First-principles data

MnP-type IrSi (Pnma), DFT-r2SCAN optimised structure, b0 < a0 < c0 by r2SCAN + Boltzmann transport with a constant relaxation time (remark: this method missed its lab check on Hall coefficients for a constant mean free path; the lattice has imaginary phonons at 295 K in one or more functionals; so anisotropic that a polycrystal's value can lie far from the mean) -> ordinary low-field Hall coefficient RH for B ∥ a at 295 K (negative for electrons) 5.72 ×10⁻¹⁰ m³/C, ordinary Hall coefficient R0 at 295 K in a weak field parallel to b (negative for electron-like carriers) 3.29 ×10⁻¹⁰ m³/C, RH (ordinary, B → 0, B ∥ c, T = 295 K, negative if electron-like) 3.86 ×10⁻¹⁰ m³/C, directional mean of the ordinary Hall coefficient for ωcτ ≪ 1 at 295 K (RH < 0 for electrons) 4.29 ×10⁻¹⁰ m³/C
WAlB MAB phase, after r2SCAN structural relaxation, unit cell with c < a < b by HSE06 + Boltzmann transport with a constant relaxation time (remark: the same calculation in r2SCAN missed its lab check on Hall coefficients for a constant mean free path; a component's sign depends on the scattering that is assumed; so anisotropic that a polycrystal's value can lie far from the mean) -> ordinary low-field Hall coefficient RH for B ∥ a at 295 K (negative for electrons) -13.0 ×10⁻¹⁰ m³/C, ordinary Hall coefficient R0 at 295 K in a weak field parallel to b (negative for electron-like carriers) -1.79 ×10⁻¹⁰ m³/C, RH (ordinary, B → 0, B ∥ c, T = 295 K, negative if electron-like) -6.69 ×10⁻¹⁰ m³/C, directional mean of the ordinary Hall coefficient for ωcτ ≪ 1 at 295 K (RH < 0 for electrons) -7.17 ×10⁻¹⁰ m³/C
HfAu3 (Pmmn), r²SCAN geometry, a < c < b setting by HSE06 + Boltzmann transport with a constant mean free path (remark: the same calculation in r2SCAN missed its lab check; a component's sign depends on the scattering that is assumed; so anisotropic that a polycrystal's value can lie far from the mean) -> ordinary low-field Hall coefficient RH for B ∥ a at 295 K (negative for electrons) -1.42 ×10⁻¹⁰ m³/C, ordinary Hall coefficient R0 at 295 K in a weak field parallel to b (negative for electron-like carriers) 0.362 ×10⁻¹⁰ m³/C, RH (ordinary, B → 0, B ∥ c, T = 295 K, negative if electron-like) 0.869 ×10⁻¹⁰ m³/C, directional mean of the ordinary Hall coefficient for ωcτ ≪ 1 at 295 K (RH < 0 for electrons) -0.064 ×10⁻¹⁰ m³/C
CaPt5 (P6/mmm), crystal structure from r2SCAN by HSE06 + Boltzmann transport with a constant relaxation time (remark: the same calculation in r2SCAN missed its lab check on Hall coefficients for a constant mean free path; the mean Hall coefficient's sign depends on the scattering that is assumed) -> ordinary low-field Hall coefficient RH for B ∥ a at 295 K (negative for electrons) 0.237 ×10⁻¹⁰ m³/C, RH (ordinary, B → 0, B ∥ c, T = 295 K, negative if electron-like) 1.16 ×10⁻¹⁰ m³/C, directional mean of the ordinary Hall coefficient for ωcτ ≪ 1 at 295 K (RH < 0 for electrons) 0.543 ×10⁻¹⁰ m³/C
Cu3Au-type LiAu3, crystal structure from r2SCAN by PBEsol + Boltzmann transport with a constant mean free path (remark: the same calculation in r2SCAN missed its lab check; the mean Hall coefficient's sign depends on the scattering that is assumed) -> ordinary RH at 295 K (low-field limit, negative if electron-like) -0.722 ×10⁻¹⁰ m³/C
Zr5Sn3S (P63/mcm), crystal structure from r2SCAN by LAK + Boltzmann transport with a constant relaxation time (remark: the same calculation in r2SCAN missed its lab check on Hall coefficients for a constant mean free path; a component's sign depends on the scattering that is assumed; so anisotropic that a polycrystal's value can lie far from the mean) -> ordinary low-field Hall coefficient RH for B ∥ a at 295 K (negative for electrons) 6.70 ×10⁻¹⁰ m³/C, RH (ordinary, B → 0, B ∥ c, T = 295 K, negative if electron-like) 0.911 ×10⁻¹⁰ m³/C, directional mean of the ordinary Hall coefficient for ωcτ ≪ 1 at 295 K (RH < 0 for electrons) 4.77 ×10⁻¹⁰ m³/C
Pt13In9 (C2/m), r²SCAN geometry, b < c < a setting by HSE06 + Boltzmann transport with a constant mean free path (remark: the same calculation in r2SCAN missed its lab check; the mean Hall coefficient's sign depends on the scattering that is assumed) -> directional mean of the ordinary Hall coefficient for ωcτ ≪ 1 at 295 K (RH < 0 for electrons) -2.19 ×10⁻¹⁰ m³/C
YIr3B2 (P6/mmm), r2SCAN structure by HSE06 + Boltzmann transport with a constant relaxation time (remark: the same calculation in r2SCAN missed its lab check on Hall coefficients for a constant mean free path; so anisotropic that a polycrystal's value can lie far from the mean) -> ordinary low-field Hall coefficient RH for B ∥ a at 295 K (negative for electrons) 4.25 ×10⁻¹⁰ m³/C, RH (ordinary, B → 0, B ∥ c, T = 295 K, negative if electron-like) -1.25 ×10⁻¹⁰ m³/C, directional mean of the ordinary Hall coefficient for ωcτ ≪ 1 at 295 K (RH < 0 for electrons) 2.42 ×10⁻¹⁰ m³/C